Calculated properties

Within DFT-r2SCAN, MgZnO2 (Pmc21) with Si replacing 12.5% of the Mg atoms, i.e. 2.6×10²¹ Si atoms per cm³ (chemically ordered alloy, periodic neutral impurities, r2SCAN lattice of the undoped host) (remark: the same calculation in HSE06 missed its lab check) is found to have a change from spin-orbit coupling in the optical effective mass (undoped host with as many electrons in rigid bands) of 0.0 %.
crystalline GaP (F-43m) containing 6.25 Si_P impurities per hundred P sites (1.5×10²¹ cm⁻³) (host at its undoped r2SCAN lattice constants, with an ordered array of neutral impurities) was studied in DFT-r2SCAN (remark: the same calculation in HSE06 missed its lab check), where its change from spin-orbit coupling in the optical effective mass (undoped host with as many holes in rigid bands) equals 3 %.
Within DFT-r2SCAN, lanthanum-doped c-SrTiO3 (Pm-3m) (La on 6.25% of Sr sites, 1.0×10²¹ La atoms per cm³) (host at its undoped r2SCAN lattice constants, with an ordered array of neutral impurities) (remark: the same calculation in HSE06 missed its lab check; forms that distort the whole host were lower) is found to have a change from spin-orbit coupling in the optical effective mass (undoped host with as many electrons in rigid bands) of 1 %.
Zn2SnO4 (P4122) with 6.25% of the Zn sites occupied by Si (1.5×10²¹ cm⁻³) (neutral dopants in a periodic supercell, site with 4 O neighbours, lattice fixed at the undoped host's r2SCAN values, site symmetry 2) was studied in DFT-r2SCAN (remark: the same calculation in HSE06 missed its lab check; another form is close in energy, and other methods may prefer it), where its change from spin-orbit coupling in the optical effective mass (undoped host with as many electrons in rigid bands) equals 0.0 %.
Within DFT-r2SCAN, 2H-CdS (P6₃mc) with Cl substituting for 2.78% of the S, 5.5×10²⁰ cm⁻³ (ordered neutral dopants, lattice constants fixed at pristine r2SCAN+rVV10 values) (remark: the same calculation in HSE06 missed its lab check) is found to have a change from spin-orbit coupling in the optical effective mass (undoped host with as many electrons in rigid bands) of 0.0 %.
GaN (P63mc) with Zr on 2.78% of the Ga sites (1.2×10²¹ cm⁻³) (periodic array of neutral dopants, at the undoped r2SCAN lattice) was studied in DFT-r2SCAN (remark: the same calculation in HSE06 missed its lab check), where its change from spin-orbit coupling in the optical effective mass (undoped host with as many electrons in rigid bands) equals 0.0 %.
Within DFT-r2SCAN, In2O3 (Ia-3) with Zr on 1.56% of the In sites (4.8×10²⁰ cm⁻³) (periodic array of neutral dopants, site beside 6 O, at the undoped r2SCAN lattice, site symmetry 2) (remark: the same calculation in HSE06 missed its lab check; another form is close in energy, and other methods may prefer it) is found to have a change from spin-orbit coupling in the optical effective mass (undoped host with as many electrons in rigid bands) of 0.0 %.
beryllium-doped c-BN (F-43m) (Be on 3.12% of B sites, 2.7×10²¹ Be atoms per cm³) (host at its undoped r2SCAN lattice constants, with an ordered array of neutral impurities) was studied in DFT-r2SCAN (remark: the same calculation in HSE06 missed its lab check), where its change from spin-orbit coupling in the optical effective mass (undoped host with as many holes in rigid bands) equals 1 %.
F-43m CdTe containing 4.5×10²⁰ cm⁻³ of Li_Cd defects (3.12% of Cd sites) (ordered neutral dopants, lattice constants fixed at pristine r2SCAN+rVV10 values) was studied in DFT-r2SCAN (remark: the same calculation in HSE06 missed its lab check), where its change from spin-orbit coupling in the optical effective mass (undoped host with as many holes in rigid bands) equals 8 %.